Calculated properties

formula, case, theory, minimum O–Hf bond length [angstrom], largest bond length d(O–Hf) [angstrom], r(O_surf–Mo_ads) [angstrom]
clean (-111)-oriented monoclinic HfO2 surface, "surface O atom (bonded to 2 Hf, and to Mo of the adsorbate; 0.2 Å above the adsorbate-free surface's top heavy atom) beside intact adsorbed MoO2Cl2, coverage 0.76 × 10¹⁴ cm⁻²", r2SCAN+rVV10, 2.20, 2.39, 1.86